Simulation summary

## CrWO3 [P21/c]
r²SCAN+U shifted to the HSE06 gap results
n$_{c}$(589 nm): 2.70
real part of the refractive index for E ∥ b at 589 nm: 2.94
refractive index at 589 nm normal to the bc plane: 2.95

## RbScGeS$_{4}$ [P2$_{1}$/m, no. 11]
r²SCAN+rVV10 shifted to the HSE06 gap results
principal index of refraction at λ = 589 nm with vibration direction 30° from c: 2.29
real part of the refractive index for E ∥ b at 589 nm: 2.35
refractive index n at 11° from [100] (λ = 589 nm): 2.46

## CuC$_{8}$H$_{16}$S$_{4}$Br [I4, no. 79]
r²SCAN+rVV10 shifted to the HSE06 gap results
ordinary index n$_{o}$ at 589 nm (E ⊥ c): 1.88
n$_{c}$(589 nm): 1.86

## C$_{10}$H$_{14}$MnN$_{4}$O$_{8}$ [P$\bar{1}$, no. 2]
r²SCAN+rVV10 shifted to the HSE06 gap results
real part of the refractive index at 589 nm with the electric field 39° off the b axis: 1.48
refractive index n at 40° from [100] (λ = 589 nm): 1.80
principal index of refraction at λ = 589 nm with vibration direction 39° from c: 1.84

## Zr$_{2}$CoRhBi$_{2}$ [Pm, no. 6]
r²SCAN shifted to the HSE06 gap results
real part of the refractive index for E ∥ b at 589 nm: 5.88
refractive index n at 9° from [100] (λ = 589 nm): 5.93
refractive index (589 nm, nearly ⊥ ab plane): 6.03

## Ba$_{2}$CdPuO$_{6}$ [P2$_{1}$/c, no. 14]
r²SCAN shifted to the HSE06 gap results
refractive index at 589 nm normal to the bc plane: 2.15
real part of the refractive index for E ∥ b at 589 nm: 2.17
n$_{c}$(589 nm): 2.19

## Cs$_{2}$CuCrS$_{4}$ [C2/c, no. 15]
r²SCAN+rVV10 shifted to the HSE06 gap results
refractive index n at 15° from [100] (λ = 589 nm): 2.51
principal index of refraction at λ = 589 nm with vibration direction 43° from c: 2.70
real part of the refractive index at 589 nm with the electric field 8° off the b axis: 2.75

## CaAl$_{2}$SiO$_{6}$ [Cc, no. 9]
r²SCAN shifted to the HSE06 gap results
refractive index n at 26° from [100] (λ = 589 nm): 1.70
real part of the refractive index for E ∥ b at 589 nm: 1.71
principal index of refraction at λ = 589 nm with vibration direction 42° from c: 1.72
observed: CaAl2SiO6 (clinopyroxene, C2/c): refractive index = 1.735 (at 589 nm, greatest principal value)